SiAs₄Se₈ (P-4), light: 638, lifetime: 1, gap: HSE06, bands: semilocal by HSE06, with r²SCAN's spin-orbit correction => computed band gap in the cell 1.71 eV
Mn₅Co₃ (Cmmm) by PBEsol+DMFT at 600 K with a fixed double counting => magnetic ions' share of the states at the poorer edge of the gap by DMFT, taken as 0 if there is no gap or a wide band sets it 0.00 %
KAs2 (C2/m) by r2SCAN => computed least direct gap 0.81 eV
ScGe (Fm-3m) by r2SCAN => net magnetic moment 0.00 μB per atom